Calculated properties

crystal & case & functional & remark & Bader atomic charge of Ga [e] & total Bader charge of the ligands [e] & Δz of the Ga atom (positive outward) [Å] & smallest bond length linking the gallium atom to the surface [Å] & N_b(Ga–surface), remaining \\
\hline
GaF3(01-12) at its sixfold site & top Ga atom (originally bonded to 6 F) carrying 2 Me2amd (the surface has 2 F fewer; Me2amd = N,N'-dimethylacetamidinate), 2.01 nm² cell & r²SCAN+rVV10 & a state may be metastable & 2.04 & -0.77 & 0.27 & 1.87 & 4 \\